First-principles data

| formula | space group | functional | formation enthalpy [eV per atom] |
|---|---|---|---|
| Ir₃Si₂Al | #123 | RPA@r2SCAN | -0.5 |